Calculated properties

PBEsol (partly with r²SCAN force constants) + T-matrix and Boltzmann transport gives As on Ga's site in alpha-Ga2O3 [R-3c] (charge +2, no free-carrier scattering, averaged over directions) (remark: the same calculation in r2SCAN missed its lab check on dopants that give free carriers; the defect's scattering is probably a little low) a defect concentration for a 10% reduction in lattice thermal conductivity at room temperature of 2.1e+20 cm^-3.
DD-PBE0 on HSE06 geometries predicts that interstitial Fe in diamond cubic Si [Fd-3m] (charge 0, spin 1, about Td symmetry, nucleus: Fe with 10 Si at 2.39 to 2.74 Å, part of the defect and with the most spin) has an atomic spin population (Voronoi partitioning) of 2.061 electrons.
HISS gives a molecule of O<sub>2</sub> occupying an interstice in an amorphous oxide of In and Ga in the atomic ratio 3:1 (at a site beside a void where it rests at charge 0 as a triplet O2 molecule, with O bonded to In at 2.64 Å, and O bonded to In at 2.51 Å, In at 2.51 Å, Fermi level at the conduction band minimum, against O2 gas) (remark: a learned potential made the glass; not checked against measurements, and a related check on crystals missed; without dispersion; one site in one model; includes a lasting rearrangement of the glass) an E<sub>f</sub> (q = -1) of -0.51 eV and an E<sub>f</sub> (q = -2) of -1.10 eV.
PBEsol on HSE06 geometries gives the model's 10 O atoms bonded to two Al and one Ga in the amorphous Al2O3 in a stack of Al2O3 on Al0.25Ga0.75N(0001) (remark: atoms' shifts narrowly missed their lab check; one small model of the interface; the glass has partly ordered) a mean initial-state ΔBE(O 1s) relative to the a-Al<sub>2</sub>O<sub>3</sub> interior average of 0.15 eV, a min ΔE<sub>B</sub>(O 1s, initial state) relative to the amorphous Al<sub>2</sub>O<sub>3</sub> interior mean of -0.37 eV and a max initial-state ΔE<sub>B</sub>(O 1s) relative to the average E<sub>B</sub> inside the amorphous Al<sub>2</sub>O<sub>3</sub> of 0.75 eV.
PBEsol ΔSCF on HSE06 geometries gives a Si atom (bonded to 2 N at 1.80 to 1.98 Å and 1 Si at 2.34 Å; 1.4 Å from the defect's centre; 4.2 Å into the amorphous Si3N4 from the interface at the Ga face (0001) of GaN) at an N vacancy (charge -1; 5.1 Å into the amorphous Si3N4 from the interface at the Ga face (0001) of GaN) in a stack of Si<sub>3</sub>N<sub>4</sub>/GaN structure with polar interfaces (remark: atoms' shifts narrowly missed their lab check; one small model of the interface; includes a wider rearrangement of the stack; the frozen core made Si's shifts 12% too large in test molecules; not converged with the cell's size) a Si 2p chemical shift from the average binding energy in the bulk-like region of the amorphous Si<sub>3</sub>N<sub>4</sub> in the absence of the defect of -2.42 eV and an initial-state Si 2p CLS vs. the mean line of the defect-free a-Si<sub>3</sub>N<sub>4</sub> interior of -1.87 eV.
r²SCAN with spin–orbit coupling + Boltzmann transport with a constant mean free path predicts that Cu3Au-type Au<sub>3</sub>Li (structure optimized with r2SCAN) (remark: not checked against measurements) has an orbital magnetoresistance with the field perpendicular to the current (three-axis average, field × mean free path = 100 T nm) of 2.5 %, an orbital magnetoresistance with the field perpendicular to the current (three-axis average, field × mean free path = 1000 T nm) of 54 %, an orbital contribution to the longitudinal magnetoresistance at Bλ = 100 T nm, averaged over x, y and z of 0.50 % and an orbital contribution to the longitudinal magnetoresistance at Bλ = 1000 T nm, averaged over x, y and z of 12 %.
r²SCAN-D4//ωB97X-D3(BJ) predicts that gaseous (SiMeCl2)2 (name: 1,1,2,2-tetrachloro-1,2-dimethyldisilane) (remark: not checked against measurements) has a vertical detachment energy (VDE) of the anion of 2.10 eV.
PBE0-D3(BJ) predicts that the gas-phase reaction SnCl2(SMe2) → SnCl2 + Me2S (remark: not checked against measurements) has a bond dissociation enthalpy, ΔH_298 of 87.9 kJ/mol and a reaction entropy at a temperature of 298 K and a pressure of 1 bar of 153 J/(mol K).
RPBE//rev-vdW-DF2 predicts that N<sub>2</sub>H<sub>4</sub>* → NH<sub>2</sub>NH* + H* on Rh(211) precovered with 9.4 NH/nm² (surface cell area 1.07 nm²) (remark: not checked against measurements) has a ΔE<sub>rxn</sub> (species adsorbed separately) of 0.12 eV.
PBEsol on HSE06 geometries gives the model's only Si atom bonded to two O, one H and one Si in the Si0.75Ge0.25 in a stack of SiO<sub>2</sub>/Si<sub>0.75</sub>Ge<sub>0.25</sub>(110) stack with the Si<sub>0.75</sub>Ge<sub>0.25</sub> coherently strained to silicon (remark: atoms' shifts narrowly missed their lab check; one small model of the interface; the frozen core made Si's shifts 12% too large in test molecules) an initial-state Si 2p binding-energy shift (relative to the mean line inside the Si0.75Ge0.25) of 0.51 eV.
RPBE//rev-vdW-DF2 gives the elementary step CHOH* + * → HCO* + H* on θ-CuAl<sub>2</sub>(001) with Al termination (remark: not checked against measurements) a ΔE<sub>rxn</sub> (species adsorbed separately) of -0.45 eV.
HSE gives a Si dangling bond (backed by three Si, a centre of the Pb family) near the interface of Si<sub>2</sub>N<sub>2</sub>O/Si(001) interface (z = 0.9 Å into Si, with z = 0 at interface 1) (remark: one site in one model; shallow levels aren't counted) an equilibrium charge state at E<sub>F</sub> = E<sub>VBM</sub> of Si of 1 e and a stable defect charge at the n-type limit of the Si gap (E<sub>F</sub> = E<sub>CBM</sub>) of -1 e.